DFT results

formula, symmetry, case, functional, remark, result
gas-phase reaction Al(CH3CH(CH2)CH3)Br2 → AlHBr2 + CH3C(CH2)CH3, -, -, r2SCAN+rVV10//PBE0-D3(BJ), the same calculation in ωB97M-V missed its lab check on main-group barriers; the saddle lies below the separated products, activation enthalpy at 298 K (one step) 96.1 kJ/mol
wurtzite ZnO, P63mc, "Al on Zn's site next to a vacancy of Zn, charge 0, spin 1/2, about C1 symmetry, nucleus: Zn with 4 O at 1.94 to 2.00 Å, 2.0 Å from the atom with the most spin", HSE, -, quadrupole coupling eQVzz/h of ⁶⁷Zn 17.8 MHz; field-gradient asymmetry η 0.37; net spin on the atom (in its Voronoi cell) 0.005 electrons; net s spin on the atom (in its PAW sphere) -0.005 electrons; net p spin on the atom (in its PAW sphere) -0.006 electrons; net d spin on the atom (in its PAW sphere) 0.016 electrons
amorphous Al2O3 with a surface OH density of 7.2 nm⁻², -, "N atom (bonded to H and 2 C, and to Al of the surface) of intact adsorbed HNEtMe, surface coverage 0.90 nm⁻²", r2SCAN ΔSCF on r2SCAN+rVV10 geometries, "one small patch, and a learned potential made the glass; the surface is metastable, as it has a lower form", "core-level N 1s binding energy (from the vacuum level of the adsorbate-free surface, calibrated to one measured line) 405.59 eV"
the Σ9 (771)/(-5-57)[1-10] asymmetric tilt grain boundary in diamond-cubic Ge, -, -, r²SCAN, "from thin grains and few k-points, so it can be tenths of an eV off; the two grains' band edges are offset, which narrows the gap; a lower structure may exist", highest occupied level relative to the bulk valence band maximum -0.09 eV; lowest empty level relative to the bulk conduction band minimum 0.01 eV
formation of C* and H* from surface-bound CH on the (110) facet of Mo with preadsorbed O at an areal density of 10.7 nm⁻², -, supercell area of 1.12 nm², harmonic transition-state theory on RPBE//rev-vdW-DF2, "the layer has a lower arrangement that the search missed; the layer rearranges into a higher form than its reference, and a lower one may exist", log10 of the forward rate constant in s⁻¹ (200 °C) 1.3; log10 of the forward rate constant in s⁻¹ (300 °C) 3.4; log10 of the forward rate constant in s⁻¹ (400 °C) 4.8
an isolated pair of neutral C and Sr atoms, -, "lowest electronic state found, relative to the separate atoms", scalar-relativistic r2SCAN, not checked against measurements, interaction energy (0.4 Å apart) 953.4 eV; interaction energy (0.45 Å apart) 691.0 eV; interaction energy (0.5 Å apart) 513.5 eV; interaction energy (0.6 Å apart) 301.6 eV; interaction energy (0.7 Å apart) 184.6 eV; interaction energy (0.8 Å apart) 112.7 eV
the gas-phase ligand exchange AlCl3 + AlH3 → AlHCl2 + AlH2Cl, -, -, ωB97X-D3(BJ), -, Al-Cl distance (reacting bond in the first reactant) 2.07 Å; Al-Cl Mayer bond order (reacting bond in the first reactant) 1.27; Hirshfeld charge on the Al in the first reactant 0.54 e; Al-H distance (reacting bond in the second reactant) 1.59 Å; Al-H Mayer bond order (reacting bond in the second reactant) 0.95; Hirshfeld charge on the Al in the second reactant 0.49 e
AlN, -, "Si substitutional on N, spin magnetic moments of 2 and 1 μB in charge states +1 and 0, respectively", HISS, such values missed their lab check, "relaxation energy (charge +1, from the geometry of charge 0) 0.82 eV; Huang Rhys factor (charge +1, from the geometry of charge 0) 17; effective phonon energy (charge +1, along the +1/0 configuration coordinate) 42 meV; relaxation energy (charge 0, from the geometry of charge +1) 0.85 eV; Huang Rhys factor (charge 0, from the geometry of charge +1) 15; effective phonon energy (charge 0, along the +1/0 configuration coordinate) 48 meV"
a single Ir adatom on Cu(100) under 3% of biaxial compression, -, -, r2SCAN+rVV10, this method missed its lab check on metal adatoms, adsorption energy from the free atom (negative if bound) -4.952 eV
gas-phase reaction cyclo[CH(SiI3)CHCHCHCH] → cyclo[CHCHCHCHCHI] + SiI2, -, -, rev-vdW-DF2//PBE0-D3(BJ), not checked against measurements, reaction enthalpy at 298 K 244.0 kJ/mol
gas-phase dissociative electron attachment e⁻ + HfCl2(OMe) → HfCl2⁻ + OCH3, -, -, PBE0-D3(BJ)//ωB97X-D3(BJ), not checked against measurements, thermochemical threshold energy at 0 K 3.90 eV
WC, P-6m2, "structure type WC, tensile axis ∥ [2-1-10], other σij = 0", r²SCAN, -, "transverse strain (along [0001], at 30% tensile strain) -3.0 %"
non-crystalline In-Zn oxide of metal composition In:Zn = 1:3, -, "Zn atom (bonded to 4 O; 2.49 Å from the defect) at interstitial H (charge +1; as a hydroxyl; nearest metals Zn at 2.5 Å, Zn at 2.5 Å, Zn at 2.5 Å, Zn at 2.6 Å and Zn at 2.7 Å)", r²SCAN, "not checked against measurements; a learned potential made the glass; without the cell's charged background, about 0.2 eV higher per unit of positive charge; with the core hole its sign may differ", initial-state Zn 1s binding-energy shift (relative to its element's mean in the defect-free film) 0.37 eV; initial-state Zn 1s binding-energy shift (relative to the same atom without the defect) 0.07 eV
(101) surface of α-cristobalite SiO2 with a single-silanol density of 4.9 nm⁻², -, "F atom (in CF2O; bonded to C; one of 2 alike) of reacted COF2 (turned into CHF2O2 (with OH from the slab, on Si)), surface coverage 0.61 nm⁻²", r2SCAN on r2SCAN+rVV10 geometries, other products may be lower, "Bader charge of F (ground state) -0.67 e; Bader charge of F (with the core hole, counting its charge) 0.07 e; adsorbate's gain of Bader electrons with the core hole (which overstates the charge transfer) 0.21"
pristine ruthenium (0001) substrate, -, "surface Ru atom (bonded to 9 Ru, and to 2 C of the adsorbate; 0.1 Å below the adsorbate-free surface's top heavy atom; one of 3 alike) beside the adsorbed product of the step C5H5* → C5H4* + H* (earlier: Cp is adsorbed alone), surface coverage 0.99 nm⁻²", PBEsol ΔSCF on r2SCAN+rVV10 geometries, "its lab check passed, but had no case like this; the product may have lower forms", "core-level Ru 3d5/2 binding energy (from the Fermi level, calibrated to one measured line) 279.81 eV; core-level Ru 3d5/2 binding-energy shift (relative to the substrate's own line) -0.19 eV"
gas-phase complex formed between TiBr4 and CH3CH(CH3)OH before protolysis releases HBr and leaves Ti(CH3CH(CH3)O)Br3, -, multiplicity = 1, ωB97M-V//ωB97X-D3(BJ), not checked against measurements, enthalpy at 298 K relative to the separated reactants -54.1 kJ/mol
one Pt-for-Al substitution 1.1 Å deep in Al3Ti(110) with Al termination, -, -, rev-vdW-DF2, this method missed its lab check on pure metals, "substitution energy (Pt taken from solid Pt, Al returned to solid Al) -0.75 eV; segregation energy (from the like site 4.0 Å deep, negative if this site is favored) -0.70 eV"
transformation of HF plus Te(GeH3)(GeH2OH) into TeH(GeH3) plus GeH2F(OH) under aqueous conditions, -, "un-ionized molecules at 1 M in pure water, without explicit solvation", r2SCAN-D4/SMD//B3LYP-D4, checked against only a few measurements; the continuum hydrates HF too weakly, Gibbs energy of reaction at 25 °C -12.0 kJ/mol
a-InGaZnO (In:Ga:Zn = 4:2:3), -, "O atom (bonded to 3 In and 1 Zn; 3.47 Å from the defect) at interstitial H (charge -1; as a hydroxyl; nearest metals In at 2.6 Å, In at 2.8 Å, Zn at 2.8 Å, In at 2.9 Å and Zn at 3.0 Å)", r²SCAN, "such values missed their lab check; a learned potential made the glass; it may ionize in a larger cell; metals trap two of the electrons, and in HSE06 such forms are almost never as stable as charge +1", quadrupole coupling C_Q of ¹⁷O 2.69 MHz; field-gradient asymmetry η 0.25
decomposition of chemisorbed or physisorbed CH3CH to surface-bound CH2CH and H on Co/Si-terminated CoSi(100), -, -, rev-vdW-DF2, -, C-H distance in the transition state (breaking bond) 1.78 Å; magnitude of the transition state's imaginary frequency (rigid slab) 530 cm-1; net Bader charge on the adsorbate in the transition state -0.84 e; zero-point correction to the forward barrier -0.10 eV
gas-phase ion-pair formation e⁻ + MgMe(OH) → MgMe⁺ + OH⁻ + e⁻, -, -, ωB97M-V//ωB97X-D3(BJ), not checked against measurements, thermochemical threshold energy at 0 K 9.60 eV
β-Ga2O3, -, "Fe substitutional on Ga, 6-coordinate Ga site, mean Ga–O bond length 2.00 Å, spin-only moments 4 μB (charge +1) and 5 μB (charge 0)", HISS, the spin is unsure, mass-weighted displacement ΔQ between the charge states (+1/0) 2.23 amu^½ Å; largest displacement of an atom between the charge states (+1/0) 0.16 Å
O_i in a TaN(001)/a-HfO2/TaN(001) stack with 4.8 extra O atoms/nm², -, "9.7 Å from the electrode's outermost atomic layer at interface 1, in the amorphous HfO2, 8.0×10¹³ cm⁻²", r²SCAN, one site in one model, "charge state at the electrode's Fermi level -2 e; number of Bader electrons that the electrode gains from the defect -0.87; Bader charge of the O atom -1.32 e; length of the O atom's shortest bond, to Hf 2.09 Å"
"SiF3-OB(OH)2 + HF2⁻ reaction in water (Si–O cleavage, borosilicate glass cluster model)", -, "associative pathway, 3 additional explicit waters, etchant concentration 1 mol/L", LC-ωPBE-D3(BJ)/SMD//B3LYP-D4, this method missed its lab check, "Gibbs energy of the fourth transition state relative to the separated reactants (Si-O breaks and H transfer, 25 °C) -9.3 kJ/mol; Gibbs energy of the product complex relative to the separated reactants (25 °C) -58.8 kJ/mol"
Ti(NH2)Cp adsorbed on N/Ti-terminated TiN(100), -, -, r2SCAN+rVV10//rev-vdW-DF2, the same calculation in rev-vdW-DF2 missed its lab check, "formation energy (against Ti(s), CH4(g), NH3(g) and H2(g)) 3.57 eV"
gas-phase reaction SiCl(CH3)3 + Si(OH)(CH3)(OSiH3)2 → Si(CH3)(OSiH3)2(OSi(CH3)3) + HCl, -, second reactant: a molecular model of a silanol beside a methyl; surface modeled: a low-k organosilicate, ωB97X-D3(BJ), -, Si-Cl distance (reacting bond in the first reactant) 2.08 Å; Si-Cl Mayer bond order (reacting bond in the first reactant) 1.09; Hirshfeld charge on the Si in the first reactant 0.39 e; H-O distance (reacting bond in the second reactant) 0.96 Å; H-O Mayer bond order (reacting bond in the second reactant) 0.93
formation of MoO(NH3)Cl* and Cl* from MoO(NH3)Cl2* on the Mo/N-terminated β-Mo2N(001) slab, -, -, RPBE//rev-vdW-DF2, this method puts whole depositions too far uphill, reaction energy (each species adsorbed separately) -0.31 eV
gaseous InH2(OSiMe3), -, name: dihydrido(trimethylsiloxo)indium, ωB97M-V//ωB97X-D3(BJ), -, change in the cation's energy on relaxing from the neutral's geometry -0.95 eV; change in the anion's energy on relaxing from the neutral's geometry -0.65 eV
Si, -, "interstitial Zr, spin magnetic moments of 3 and 2 μB in charge states +1 and 0, respectively", r²SCAN, the spin is unsure; such values missed their lab check, "relaxation energy (charge +1, from the geometry of charge 0) 0.05 eV; Huang Rhys factor (charge +1, from the geometry of charge 0) 1.7; effective phonon energy (charge +1, along the +1/0 configuration coordinate) 28 meV; relaxation energy (charge 0, from the geometry of charge +1) 0.04 eV; Huang Rhys factor (charge 0, from the geometry of charge +1) 1.6; effective phonon energy (charge 0, along the +1/0 configuration coordinate) 28 meV"
reaction MoCl5(g) + 9 SiH3Cl(g) → MoSi2(s) + 7 SiCl2(g) + 27/2 H2(g), -, -, optB88-vdW//rev-vdW-DF2, "this method missed its lab check, putting depositions too far uphill", electronic reaction energy 4.97 eV; reaction free energy with each gas at 1 bar (200 °C) -1.88 eV; reaction free energy with each gas at 1 bar (300 °C) -3.15 eV; reaction free energy with each gas at 1 bar (400 °C) -4.42 eV
the gas-phase dissociative electron attachment e⁻ + IrH2F → IrH2⁻ + F, -, -, PBE0-D3(BJ)//ωB97X-D3(BJ), not checked against measurements; a ground state's spin is unsure, thermochemical threshold energy at 0 K 3.12 eV
amorphous SiCN:H with a hydrogen content of 39 at.% (simulation cell Si36N22C28H54), -, "one H2O molecule, TS, bottleneck of a single cell, ring of 13 Si + 10 C + 3 N, center 1.92 Å from nearest unperturbed host atom, min. contact H–H 1.95 Å", r2SCAN+rVV10, "the glass is a bond-switching model; for the intact gas, which may also react with the glass", Bader charge of the molecule -0.02 e; longest bond length in the molecule 0.966 Å; largest displacement of an atom of the glass 0.84 Å; strain energy of the glass 0.22 eV